α-cristobalite SiO2(101) with 4.9 single silanols per nm², band of the rock of CH3 bonded to N (mixed with the antisymmetric deformation of CH3 bonded to N; the higher in wavenumber of 2 such; 3 modes per cell) at the reacting site after the step Al-O-H* + Hf(NMe2)4 → Al-O-Hf(NMe2)3* + HNMe2 (earlier: AlMe3 monomer binds at O-H and loses Me as CH4, then H2O replaces the grafted group's Me with OH, releasing CH4 (twice)), 1.6 nm² cell; r2SCAN+rVV10 (remark: such values missed their lab check in r2SCAN+rVV10; the product may have lower forms); intensity-weighted mean harmonic frequency 1280 cm⁻¹
(110)-oriented silicon with hydrogen surface termination outside the reaction site, band of the rock of GeH2 bonded to Ge and Si (mixed with the rock of GeH3 bonded to Ge; one mode per cell) at the reacting site after the step Ge2H6(g) → Ge2H5* + H* (at two bonded surface atoms (bare Si and bare Si)), 1.3 nm² cell; rev-vdW-DF2 (remark: the product may have lower forms; less sure, as it couples to atoms that were held); harmonic vibrational frequency 313 cm⁻¹
AlAs (aluminum arsenide), Be-vacancy pair (Be_Al–V_As), charge +2, C3v symmetry, local vibrational mode: the highest of 2 found about its light atoms, 2-fold degenerate; RPBE at r2SCAN's lattice; harmonic frequency calculated in the 64-atom host supercell with one k-point 587 cm⁻¹
amorphous Si3N4 surface terminated with 4.3 NH2 and 4.3 NH groups per nm², band of the antisymmetric Hf-Cl stretch of Cl bonded to Hf (mixed with the Hf-N stretch of NH2 bonded to Hf and Si; one mode per cell) at the reacting site after the step N-H* + HfCl4 → N-HfCl3* + HCl, 1.2 nm² cell; PBEsol (remark: such values missed their lab check in r2SCAN+rVV10; one small patch, and a learned potential made the glass; the product may have lower forms; less sure, as it couples to atoms that were held); harmonic vibrational frequency 353 cm⁻¹
hydroxylated hexagonal La2O3(0001), with 10.0 OH per nm², band of the bend of OH bonded to Hf and two La (the highest in wavenumber of 3 such; one mode per cell) at the reacting site after the step O-H* + HfCl4 → O-HfCl3* + HCl, 1.2 nm² cell; PBEsol (remark: such values missed their lab check in r2SCAN+rVV10; one of several forms of this termination; the product may have lower forms); harmonic vibrational frequency 818 cm⁻¹
a-InGaZnO4 (6.9 OH/nm²), band of the Ga-O stretch of O bonded to Ga and Mo (mixed with the Mo-O stretch of O bonded to Ga and Mo; one mode per cell) at the reacting site before the step O-H* + O-MoO2Cl* → (O)2MoO2* + HCl (earlier: MoO2Cl2 binds at O-H and loses Cl as HCl), 1.2 nm² cell; rev-vdW-DF2 (remark: such values missed their lab check in r2SCAN+rVV10; one small patch, and a learned potential made the glass; less sure, as it couples to atoms that were held); harmonic vibrational frequency 463 cm⁻¹
Mo(110) with no preadsorbed species, band of the antisymmetric Mo-O stretch of O bonded to three Mo (the lower in wavenumber of 2 such; one mode per cell) at the reacting site after the step OH* → O* + H* (earlier: OH is adsorbed alone), 1.1 nm² cell; r2SCAN+rVV10 (remark: such values missed their lab check in r2SCAN+rVV10; the product may have lower forms); harmonic vibrational frequency 349 cm⁻¹; harmonic frequency of the deuterated isotopologue (D replacing H) 349 cm⁻¹
hydroxylated α-Al2O3(0001) surface with 15.3 bridging OH groups per nm², band of the rock of CH3 bonded to Si (mixed with the antisymmetric Si-C stretch of CH3 bonded to Si; the 3rd highest in wavenumber of 3 such; 2 modes per cell) at the reacting site before the step O-SiMe3* + Al2Me6 → O-Al2Me5* + SiMe4 (earlier: SiMe3(NMe2) binds at O-H and loses NMe2 as HNMe2), 1.4 nm² cell; rev-vdW-DF2 (remark: such values missed their lab check in r2SCAN+rVV10); intensity-weighted mean harmonic frequency 647 cm⁻¹
GaN(0001) covered by 3/4 ML OH + 1/4 ML H2O at Ga atop sites, band of the O-H stretch of weakly hydrogen-bonded OH bonded to Ga (the higher in wavenumber of 2 such; one mode per cell), 1.0 nm² cell; rev-vdW-DF2 (remark: the slab has an unscreened polarization field); harmonic vibrational frequency 3653 cm⁻¹
clean (-111) facet of m-HfO2, band of the antisymmetric deformation of CH3 bonded to Si (6 modes per cell) at the reacting site after the step SiMe3Cl → SiMe3* + Cl*, 1.3 nm² cell; r2SCAN+rVV10 (remark: such values missed their lab check in r2SCAN+rVV10; the product may have lower forms); intensity-weighted mean harmonic frequency 1457 cm⁻¹; harmonic frequency of the deuterated isotopologue (D replacing H) 1051 cm⁻¹